Compound	Symmetry	Theory	Result	measured
Li2C6H2O4·2H2O	C2/m	DFT-r2SCAN	ρ 1.74 g cm⁻³; formation energy with respect to competing phases 170 meV/atom; cohesion energy 4.90 eV atom⁻¹	-
Ca₃Ta₂N₄	P3̄m1	DFT-PBEsol	ρ 7.17 g cm⁻³; formation energy with respect to competing phases 44 meV/atom; Fermi-level density of states 0.43 per eV per atom	-
MgHg₆	R3̄	DFT-r2SCAN	ρ 11.74 g cm⁻³; cohesion energy 0.68 eV atom⁻¹; Fermi-level density of states 0.31 per eV per atom	-
CuP₂	P2₁/c	DFT-r2SCAN	ρ 4.35 g cm⁻³; formation energy with respect to competing phases -23 meV/atom; cohesion energy 3.73 eV atom⁻¹	density = 4.2 g/cm³
Mg₂GaSbN₄	Pc	DFT-r2SCAN	ρ 4.77 g cm⁻³; formation energy with respect to competing phases -13 meV/atom; cohesion energy 4.07 eV atom⁻¹	-
ScTi₂Ru₃	P4/mmm	DFT-PBEsol	ρ 8.36 g cm⁻³; formation energy with respect to competing phases -5 meV/atom; Fermi-level density of states 0.32 per eV per atom	-
Co₃Ge₃Si₄	Im3̄m	DFT-r2SCAN	ρ 6.40 g cm⁻³; formation energy with respect to competing phases 179 meV/atom; cohesion energy 4.58 eV atom⁻¹; Fermi-level density of states 0.09 per eV per atom	-
IrAl₅As₄Te₂	P4₂/mmc	DFT-r2SCAN	ρ 5.02 g cm⁻³; formation energy with respect to competing phases 224 meV/atom; cohesion energy 3.84 eV atom⁻¹	-
KBaHgAs	F4̄3m	r²SCAN+rVV10	ρ 5.99 g cm⁻³; formation energy with respect to competing phases 40 meV/atom; cohesion energy 2.52 eV atom⁻¹	-
Pb₄Cu₂O₅	C2/c	r²SCAN+U	ρ 8.45 g cm⁻³	-
FeTe	I4̄m2	DFT-r2SCAN	ρ 5.42 g cm⁻³; cohesion energy 3.42 eV atom⁻¹	FeTe (P4/nmm): cohesive energy = 650 kJ/mol (heats of formation); FeTe (tetragonal, P4/nmm): density = 6.8 g/cm³ (298 K)
Al₅Si₃	Pmma	DFT-r2SCAN	ρ 2.59 g cm⁻³; formation energy with respect to competing phases 58 meV/atom; cohesion energy 3.94 eV atom⁻¹; Fermi-level density of states 0.26 per eV per atom	-
PdGeS3	C2/m	rev-vdW-DF2	ρ 4.24 g cm⁻³; formation energy with respect to competing phases -5 meV/atom	PdGeS3 (monoclinic): density = 4.298 g/cm³ (X-ray density)
Fe₄B₆O₁₃	Cc	r²SCAN+U	ρ 3.24 g cm⁻³; formation energy with respect to competing phases 93 meV/atom	-
LiBaAlTe₃	Cmcm	DFT-r2SCAN	ρ 4.81 g cm⁻³; formation energy with respect to competing phases 67 meV/atom; cohesion energy 3.55 eV atom⁻¹	-
Fe₂PtSe₉	P2₁	DFT-r2SCAN	ρ 6.90 g cm⁻³; formation energy with respect to competing phases 72 meV/atom; cohesion energy 3.35 eV atom⁻¹	-
PtHgZn	I4mm	r²SCAN+rVV10	ρ 15.37 g cm⁻³; formation energy with respect to competing phases 251 meV/atom; cohesion energy 3.02 eV atom⁻¹; Fermi-level density of states 0.38 per eV per atom	-
Mg₃ZnSb₄	P2₁	r²SCAN+rVV10	ρ 4.79 g cm⁻³; formation energy with respect to competing phases 51 meV/atom; cohesion energy 2.57 eV atom⁻¹	-
Mn₃Sb	I4/mmm	DFT-r2SCAN	ρ 7.41 g cm⁻³; cohesion energy 3.13 eV atom⁻¹; Fermi-level density of states 0.458 per eV per atom	-
Al₂CrTi₂O₈	Pc	r²SCAN+U	ρ 4.40 g cm⁻³; formation energy with respect to competing phases 58 meV/atom	-
Sc₂CF	R3̄m	DFT-PBEsol	ρ 3.96 g cm⁻³; formation energy with respect to competing phases 41 meV/atom; Fermi-level density of states 0.48 per eV per atom	-
Mg₂Zr₇N₉	P3̄m1	DFT-r2SCAN	ρ 6.36 g cm⁻³; formation energy with respect to competing phases 42 meV/atom; cohesion energy 6.58 eV atom⁻¹; Fermi-level density of states 0.20 per eV per atom	-
SiB₄O₈	C2	DFT-r2SCAN	ρ 2.81 g cm⁻³; formation energy with respect to competing phases 54 meV/atom; cohesion energy 6.61 eV atom⁻¹	-
Nb₃V₂O₆	P6₃/mcm	r²SCAN+U	ρ 6.48 g cm⁻³; formation energy with respect to competing phases 121 meV/atom; Fermi-level density of states 0.39 per eV per atom	-
Zr3N4	Cmcm	DFT-r2SCAN	ρ 6.38 g cm⁻³; formation energy with respect to competing phases 31 meV/atom; cohesion energy 6.94 eV atom⁻¹	Zr3N4 (phase not stated): density = 5.9 g/cm³
Sc₄Ru₃In	P4/mmm	DFT-r2SCAN	ρ 6.96 g cm⁻³; formation energy with respect to competing phases -3 meV/atom; cohesion energy 5.30 eV atom⁻¹; Fermi-level density of states 0.50 per eV per atom	-
Hg₂Hf₇O₁₆	R3̄	DFT-r2SCAN	ρ 10.23 g cm⁻³; formation energy with respect to competing phases 84 meV/atom; cohesion energy 6.81 eV atom⁻¹	-
BN	Amm2	DFT-r2SCAN	ρ 0.84 g cm⁻³; formation energy with respect to competing phases 60 meV/atom; cohesion energy 6.81 eV atom⁻¹	BN (phase not stated): density = 2.27 g/cm³ (theoretical full density, non-cubic form); BN (zincblende, F-43m): cohesive energy = 6.7 eV per atom
InMoO4	Cmmm	r²SCAN+U	ρ 6.31 g cm⁻³; formation energy with respect to competing phases 8 meV/atom	-
Lu₅Zr₃Co₁₆	P4̄3m	DFT-r2SCAN	ρ 10.13 g cm⁻³; formation energy with respect to competing phases 21 meV/atom; cohesion energy 4.97 eV atom⁻¹; Fermi-level density of states 0.91 per eV per atom	-
Sr₄Dy₂NiAl₂O₁₁	Immm	DFT-r2SCAN	ρ 6.41 g cm⁻³; formation energy with respect to competing phases 21 meV/atom	-
Cs₄NiO₄	I4̄	r²SCAN+U	ρ 4.93 g cm⁻³; formation energy with respect to competing phases 69 meV/atom	-